Calculated properties

gas-phase oxidative addition Ru(PhEt) + CH3OH → RuH(CH3O)(PhEt), PhEt: ethylbenzene by transition-state theory with Eckart tunneling on PBE0-D3(BJ)//ωB97X-D3(BJ) (ωB97X-V for some structures) (remark: the same calculation in ωB97M-V missed its lab check on rates; needs a change of spin, so may be far slower; may be far slower at low pressure) -> log₁₀ k∞ at 100 °C (singlet PES, k∞ in cm³ molec⁻¹ s⁻¹) -15.5, log₁₀ k∞ at 200 °C (singlet PES, k∞ in cm³ molec⁻¹ s⁻¹) -15.5, log₁₀ k∞ at 300 °C (singlet PES, k∞ in cm³ molec⁻¹ s⁻¹) -15.5, log₁₀ k∞ at 400 °C (singlet PES, k∞ in cm³ molec⁻¹ s⁻¹) -15.5
amorphous Al2O3 with 7.2 OH per 100 Å² of surface, MoO2Cl2 adsorbed on a full inhibitor layer of pivalic acid (bound by tBuCOOH + OH* → C5H9O2* + H2O; 3.6 per nm²), A = 1.11 nm² per cell by optB88-vdW//r²SCAN+rVV10 (remark: not checked against measurements; one patch of a glass that a learned potential made; the slab has a lower form) -> adsorption energy for molecular (undissociated) adsorption, negative if favorable -0.42 eV
(110)-oriented germanium in which every top surface atom carries one H atom, etch step (*Ge)(*GeH)2GeH + H2O(g) → (*Ge)(*GeH)GeH(OH) + *GeH2 (H2O breaking the Ge-Ge chain bond), simulation cell of 1.36 nm² by RPBE//r²SCAN+rVV10 (remark: not checked against measurements) -> reactant adsorption energy (negative if bound) 0.04 eV, E(product) − E(separated reactants) 1.46 eV
amorphous HfO2 with 6.7 OH per nm², (cyclopentadienyl)tris(dimethylamido)hafnium adsorbed on a full inhibitor layer of isopropanol (bound by iPrOH + OH* → C3H7O* + H2O; 5.0 per nm²), 1.19 nm² cell, gas at 10 Pa by transition-state theory on HSE06-D3(BJ)//r²SCAN+rVV10 (remark: not checked against measurements; one patch of a glass that a learned potential made; with estimated vibrations) -> log10 of the equilibrium fractional coverage by the intact molecule at 250 °C, ignoring reactions -8.3
H⁻ production by DEA to gas-phase RuH4 with RuH3 as the neutral fragment by ωB97M-V//ωB97X-D3(BJ) (remark: not checked against measurements) -> thermodynamic energy threshold E_thr at 0 K 2.09 eV
SiHBr(ads) → SiH(ads) + Br(ads) on Si-terminated tetragonal MoSi2(112) by harmonic transition-state theory on optB88-vdW//rev-vdW-DF2 (remark: the same calculation in rev-vdW-DF2 missed its lab check on barriers) -> log10 k_fwd (s⁻¹) at 200 °C 10.7, log10 k_fwd (s⁻¹) at 300 °C 11.0, log10 k_fwd (s⁻¹) at 400 °C 11.2
InMe3 adsorbed on hydroxylated bixbyite In2O3(111), with 3.4 bridging OH per nm², non-dissociative adsorption, θ = 0.56 nm⁻² by r²SCAN+rVV10 (remark: at best metastable, as a reacted form is lower in r2SCAN+rVV10) -> adsorption-induced deformation energy of the surface 0.13 eV, adsorbate deformation energy 0.26 eV, interaction energy of adsorbate and substrate frozen in their adsorbed geometries -1.95 eV, non-local dispersion part of the adsorption energy -0.46 eV
isolated neutral Ne–Ne atom pair, spin treatment: unrestricted, state: lowest found by scalar-relativistic r²SCAN -> ⟨S²⟩ at 0.8 Å 0.00, ⟨S²⟩ at 0.9 Å 2.00, ⟨S²⟩ at 1 Å 2.00, ⟨S²⟩ at 1.1 Å 0.00, ⟨S²⟩ at 1.2 Å 0.00, ⟨S²⟩ at 1.3 Å 0.00
amorphous TiO2 with 4.1 OH per 100 Å² of surface, reaction MoCp2H2 → MoH(C5H5)2* + H* (MoCp2H2 = bis(cyclopentadienyl)dihydridomolybdenum), A = 1.46 nm² per cell by r²SCAN+rVV10 (remark: this method missed its lab check on barriers; one patch of a glass that a learned potential made) -> activation barrier relative to the adsorbed state 1.92 eV, transition-state energy relative to the separated reactants 0.60 eV
clean NiAl(110) slab, O atom (in C5O5W; bonded to C, and to Al of the surface) of reacted W(CO)6 (split into C5O5W (on Al and Ni) and CO (on Ni)), 1.08 nm⁻² coverage by r²SCAN ΔSCF on r²SCAN+rVV10 geometries (remark: its lab check passed, but had no case like this; other products may be lower) -> O 1s binding energy (referenced to the Fermi level, calibrated to one measured line) 531.78 eV
CHCHCHCHCHCHCHCH* → CHCHCHCHCHCHCCH* + H* on Cu(111) by rev-vdW-DF2 -> carbon-hydrogen distance in the activated complex (bond being broken) 1.73 Å, ν‡ (magnitude of the imaginary frequency, fixed slab) 1043 cm-1, Bader charge on the adsorbate in the transition state (net) -1.16 e, ZPE correction to the forward barrier -0.17 eV
gaseous Sc(iPr-guan)3, from the crystal with space group P-1, 2 formula units per primitive cell by rev-vdW-DF2 -> total dipole moment 0.01 D, lowest normal-mode frequency (harmonic) 36 cm-1, average Sc-N bond distance 2.230 Å
Cu2O(100) with 5.6 bridging OH/nm² (model of native copper oxide), bis(dimethylamino)dimethylsilane adsorbed, A = 1.43 nm² per cell by rev-vdW-DF2//r²SCAN+rVV10 (remark: not checked against measurements) -> adsorption energy for molecular (undissociated) adsorption, negative if favorable -0.87 eV
reaction NbH3Cp2(g) + 4 SiH3N(CH3)2(g) → NbSi2(s) + 2 cyclo[CH(SiH3)CHCHCHCH](g) + 4 CH3NCH2(g) + 13/2 H2(g) by ωB97M-V with measured sublimation enthalpies and rev-vdW-DF2's formation energy of the solid (remark: this method missed its lab check) -> ΔH_rxn(298 K) 4.46 eV
TiN (100), bare, reaction Mo(cht)(CO)3 → Mo(cht)(CO)2* + CO* (Mo(cht)(CO)3 = tricarbonyl(cycloheptatriene)molybdenum) at a full inhibitor layer of butylphosphonic acid (bound by BuPO3H2 → PC4H10O3* + ½ H2; 5.6 per nm²), less one molecule per cell,, 1.78 nm² slab cell, gas phase at 10 Pa by transition-state theory on r²SCAN+rVV10 (remark: not checked against measurements; a surface atom is drawn up, over an unknown barrier; from a constrained structure, not a true saddle; its electronic state is in doubt; with estimated vibrations) -> log10(A / s⁻¹) for the reaction from the adsorbed state at 250 °C 10.8, log10 k_fwd (k_fwd in s⁻¹, adsorbed reactant) at 250 °C -67.8
co-substituted orthorhombic HfO2 (space group Pbcn, No. 60) with cation-site occupancies of 3.12% Y and 3.12% Gd and 1.56% of the O sublattice unoccupied to balance the charge, zero stress, one Hf30YGdO63 special quasirandom structure (SQS) by r²SCAN+rVV10 (remark: not checked against measurements) -> total energy difference with respect to the polar Pca2_1 polymorph 87.9 meV per formula unit
a single Ni adatom at an A step (with a square microfacet) of Ru(0001) by PBEsol (remark: the same calculation in r2SCAN+rVV10 missed its lab check on barriers) -> upper-terrace diffusion barrier (hopping) 0.316 eV, step-edge diffusion barrier (hopping along the step's foot) 0.807 eV, barrier for adatom descent by rolling over the step edge, from the upper-edge site 0.702 eV, Schwoebel barrier for hopping over the step edge (descent saddle less terrace saddle) 0.470 eV, descent saddle-point energy for the exchange mechanism, relative to the upper-edge adsorption site 0.878 eV, excess energy of the exchange-descent transition state over the terrace-diffusion transition state 0.646 eV
W (110), bare, reaction Zr(NMe2)4 → C8H23N4Zr* + H* (by C-H scission; Zr(NMe2)4 = tetrakis(dimethylamido)zirconium) at a full inhibitor layer of acetic acid (bound by AcOH → C2H3O2* + ½ H2; 7.4 per nm²), 1.48 nm² slab cell, gas phase at 10 Pa by transition-state theory on optB88-vdW//r²SCAN+rVV10 (remark: not checked against measurements; assumes that the H is carried off; the inhibitors move aside, over an unknown barrier; with estimated vibrations) -> log10 of the net rate per site in s⁻¹ at 150 °C, ignoring competing reactions -30.0, log10 of the net rate per site in s⁻¹ at 250 °C, ignoring competing reactions -25.6, log10 of the net rate per site in s⁻¹ at 350 °C, ignoring competing reactions -22.6
gas-phase reaction AlMeCl2(PMe3) → AlMeCl2 + PMe3 by a collision-limit estimate on CCSD(T)//PBE0-D3(BJ) (remark: not checked against measurements) -> log10 of an upper bound on the high-pressure rate constant in s⁻¹ at 200 °C 4.8, log10 of an upper bound on the high-pressure rate constant in s⁻¹ at 300 °C 7.2, log10 of an upper bound on the high-pressure rate constant in s⁻¹ at 400 °C 8.8
rutile TiO2 supercell (8 formula units) containing 1 interstitial H plus 1 La substituting for Ti, configuration: lowest energy found, geometry: stress-free, space group: P1, axes: ideal rutile with a ≤ b, single domain, 0 K, fixed strain by PBEsol (remark: the same calculation in r2SCAN+rVV10 missed its lab check; the rutile cell is partly reconstructed; undoped rutile TiO2 comes out much too soft) -> mean zero-frequency dielectric permittivity ε(0) 40.1, static relative permittivity along the a axis 33.8, static εr along b 34.2, static dielectric constant along c 52.3
TaI5 (Pnma) by RPBE//rev-vdW-DF2 (remark: on a k-mesh that can miss the band edges) -> calculated bandgap 1.09 eV
CoSi2 (Fm-3m), fluorite-type structure, in biaxial tension in (110), equal strains in the plane, free along its normal by r2SCAN -> average in-plane true stress at 0.8% biaxial strain 2.51 GPa, average in-plane true stress at 2% biaxial strain 5.69 GPa, average in-plane true stress at 4% biaxial strain 9.38 GPa
a-SiN:H with 20 at.% H (Si44N62H26 model), reaction Si-H + H2O → Si-OH + H2 of one molecule with one Si-H bond, scissile bond 1.49 Å, one site picked for a low-lying TS, Si reaction center bound to 1 H and 3 N, departing H bound to 1 Si by transition-state theory on r²SCAN+rVV10 (remark: not checked against measurements; the glass is a bond-switching model; no tunnelling or back reaction) -> base-10 logarithm of the ZPE-inclusive rate prefactor in s⁻¹ at 25 °C 14.8, decadic logarithm of the rate coefficient in s⁻¹ for a molecule in the site neighbouring the bond at 400 °C 9.8, log10 of the number of reactions per bond per second at 400 °C when equilibrated with the gas at 1 bar 0.4, base-10 logarithm of the ZPE-inclusive rate prefactor in s⁻¹ at 400 °C 13.5, decadic logarithm of the rate coefficient in s⁻¹ for a molecule in the site neighbouring the bond at 900 °C 10.9, log10 of the number of reactions per bond per second at 900 °C when equilibrated with the gas at 1 bar 2.4
gas-phase reaction ZnMe(OPh) → ZnMe + OPh by PBE0-D3(BJ) (remark: not checked against measurements) -> enthalpy of bond dissociation at 298 K 297.6 kJ mol⁻¹, reaction entropy at a temperature of 298 K and a pressure of 1 bar 154 J/(mol K)
the gas-phase oxidative addition RuCl2(CO)2 + NH3 → RuH(NH2)Cl2(CO)2 by ωB97M-V//ωB97X-D3(BJ) (remark: this method missed its lab check on activation energies) -> ΔH‡(298 K) relative to separated reactants on the singlet surface 78.6 kJ mol⁻¹
gas-phase dissociation BMe2Et → BMeEt + CH3 by ωB97M-V//ωB97X-D3(BJ) (remark: not checked against measurements) -> bond dissociation energy D_0 4.47 eV
the gas-phase ion-pair formation e⁻ + MgFCl → MgF⁺ + Cl⁻ + e⁻ by B2GP-PLYP-D3(BJ)//ωB97X-D3(BJ) (remark: not checked against measurements) -> thermodynamic energy threshold E_thr at 0 K 9.04 eV
Ta2N (#164), random distribution of tantalum vacancies, 3.0 defects per 100 lattice sites, i.e. 5% of the Ta sublattice by LDA on PBEsol geometries -> electronic density of states at the Fermi energy, N(EF) 0.40 states/(eV atom)
an adlayer of MeCp on Rh(111), 1.57 nm² cell by RPBE//rev-vdW-DF2 (remark: not checked against measurements) -> adlayer formation energy per adsorbate at 0.6/nm², with gaseous CH4 and H2 as reference states 6.30 eV, adlayer formation energy per adsorbate at 1.3/nm², with gaseous CH4 and H2 as reference states 6.40 eV, adlayer formation energy per adsorbate at 1.9/nm², with gaseous CH4 and H2 as reference states 6.48 eV, adlayer formation energy per adsorbate at 2.5/nm², with gaseous CH4 and H2 as reference states 6.64 eV, adlayer formation energy per adsorbate at 3.2/nm², with gaseous CH4 and H2 as reference states 7.31 eV
the reaction AlH2Cl* → AlHCl* + H* on Al/Ir-terminated IrAl(110) by rev-vdW-DF2 (remark: this method missed its lab check; a bond is so stretched that an adsorbate may be little more than its pieces) -> reaction barrier measured from the adsorbed reactant 0.11 eV
HBr adsorbate on the clean (110) surface of molybdenum, non-dissociative adsorption, θ = 0.89 nm⁻² by RPBE (remark: at best metastable, as a reacted form is lower in r2SCAN+rVV10) -> shortest adsorbate–surface Br–Mo distance 2.84 Å
the gas-phase dissociative electron attachment e⁻ + LaCl3(OMe2) → LaCl2(OMe2) + Cl⁻ by ωB97M-V//ωB97X-D3(BJ) (remark: not checked against measurements) -> thermodynamic energy threshold E_thr at 0 K 2.06 eV